Computed values

Calculations on cinnabar-type HgSe (space group P3₂21, #154) with r2SCAN (remark: doubtful) yield a mean electron effective mass of 0.61 m_e. In experiments on HgSe (zinc blende, F-43m), the electron mass is 0.03 m_e.
With PBE+U, we obtain for SbCrNbO6 (space group P321) a formation energy of -2.33 eV/atom.
Calculations on rhombohedral ruthenium tantalum oxide RuTa₃O₈ (space group R3̄, #148) with PBEsol yield a density of 10.30 g/cm³, a mean distance to the nearest neighbour of 2.022 Å, a lattice constant a of 7.108 Å, a lattice constant c of 8.531 Å and a mean distance from the Ta site to its 6 nearest neighbours of 2.030 Å.
With mBJ, we obtain for trigonal Be₃ZnS₂Se₂ (space group P3m1, #156) a hole mass (harmonic mean over directions) of 0.619 m_e.
Calculations on fluorite-type CoSi2 (space group Fm-3m) with PBEsol yield a density of 5.059 g/cm³, a mean distance to the nearest neighbour of 2.306 Å, a lattice constant a of 5.327 Å and a shortest distance from Co to another atom of 2.306 Å. In the lab, it shows a density of 4.9 g/cm³ (300 K) and a = 5.36 Å (fluorite, 298 K).
With LDA, we obtain for B2 LiBr a theoretical band gap of 3.08 eV. Experiment gives LiBr (Fm-3m) a band gap of 7.9 eV.
With PBEsol, we obtain for orthorhombic lithium gold oxide LiAuO (space group Cmme, #67) a transverse speed of sound in a polycrystal of 1.118 km/s and an elastic Debye temperature of 155.3 K.
With r2SCAN+D3(BJ), we obtain for trigonal ordered In₀.₇₅Ga₀.₂₅Te₀.₅Se₀.₅ (space group P3m1, #156) (+2% [11̄00] uniaxial strain) a mean transverse strain of -0.499 %.